DFT results

Formula & Space group & Functional & K_0 [GPa] \\
\hline
rhombohedral CdSnPAs & R3m, No. 160 & PET-OMAD-S (machine-learned potential) & 53 \\
trigonal niobium tungsten titanium carbide (Nb2W2TiC5) & P3m1, No. 156 & DFT (PBEsol) & 315 \\
orthorhombic ordered Ga0.5Al0.5P & Pmm2, No. 25 & DFT (PBEsol) & 86 \\
Ca4Pd4LiZn & C2/m & DFT (PBEsol) & 61 \\
trigonal hafnium molybdenum nitride (HfMoN2) & P312, No. 149 & DFT (PBEsol) & 313 \\
triclinic zinc mercury tungsten oxide (ZnHg3W2O8) & P1, No. 1 & MACE-MPA-0+D3(BJ) (machine-learned potential) & 44 \\
trigonal vanadium tantalum niobium carbide (VTaNbC3) & P-3m1, No. 164 & DFT (PBEsol) & 324 \\
trigonal Na3H2F & P-3m1, No. 164 & PET-MAD-S 1.6 (machine-learned potential) & 28 \\
antifluorite K2Se & - & PET-OMAD-S (machine-learned potential) & 16 \\
trigonal strontium magnesium cobalt silicide (SrMgCo2Si2) & P-3m1, No. 164 & PET-OMat-S (machine-learned potential) & 78 \\
orthorhombic cobalt vanadium oxide (CoVO3) & Cmcm, No. 63 & PET-OMat-S (machine-learned potential) & 112 \\
monoclinic CdMg3Se2STe & Cm, No. 8 & DFT (PBEsol) & 47 \\